Simulation summary

## Rb2PdSSe (Imm2), (100) surface, 3.7 Å film
DFT-PBEsol results
computed direct band gap: 0.402 eV